Computed values

crystal, symmetry, system, method, remark, result
sublimation Al3(C4H9O)3Cl6(s) → Al3(C4H9O)3Cl6(g) (C4H9O has SMILES CCCC[O-]), -, "molecular crystal, P1̄, Z = 4 (primitive cell), ordered model of the disordered structure", rev-vdW-DF2, this method missed its lab check on differences between like compounds; this functional's sublimation energies depend on the pseudopotentials, sublimation energy excluding zero-point and thermal contributions 155.9 kJ mol⁻¹; ΔH_sub(298 K) estimated as ΔE_static − 2RT 150.9 kJ mol⁻¹; intermolecular cohesive energy (molecules fixed in their crystal conformation) 162.6 kJ mol⁻¹; conformational energy change from the in-crystal to the relaxed gas-phase geometry -6.7 kJ mol⁻¹
diamond-cubic Ge, Fd-3m, "B on Ge's site next to a vacancy of Ge, at the measured lattice, charge 0, spin 1/2, about Cs symmetry, nucleus: Ge with 4 Ge at 2.45 to 2.47 Å, 2.47 Å from the atom with the most spin, mean of 2 alike", r2SCAN on HSE06 geometries, sensitive to the k-mesh, atomic spin population (Voronoi partitioning) 0.044 electrons
extra O atom at an interstitial site near the amorphous Al₂O₃/amorphous InGaZn₄O₇ interface, -, "on the a-InGaZn₄O₇ side, 2.5 Å from interface 2, bonds to In: 3 at charge 0, 3 at charge -2", HSE06 hybrid DFT, one site in one model; the glass itself may hold the carrier; includes a wider rearrangement of the stack; the defect moves or rebonds away from this site; not converged with the cell's size; this method missed its lab check; includes rebonding, configuration-coordinate difference ΔQ between the 0 and -2 charge states 21.8 amu^½ Å
"dried amorphous SiO2, with strained, exposed Si and 1.4 free OH per nm²", -, "surface Si atom (bonded to 3 O, and to C of the adsorbate; 1.3 Å below the adsorbate-free surface's top heavy atom) beside reacted CF2 (inserted into a surface Si-O bond), coverage 0.69 per nm²", r2SCAN ΔSCF on r2SCAN+rVV10 geometries, "its lab check passed, but had no case like this; one small patch, and a learned potential made the glass; the surface is metastable, as it has a lower form; other products may be lower", Si 2p3/2 XPS peak position on a binding-energy scale zeroed at the adsorbate-free surface's vacuum level and calibrated with one measured line 108.81 eV; Si 2p3/2 CLS relative to the substrate component 0.00 eV; Si 2p3/2 initial-state shift vs. the substrate line 0.15 eV; final-state term of ΔEB(Si 2p3/2) relative to the substrate peak -0.15 eV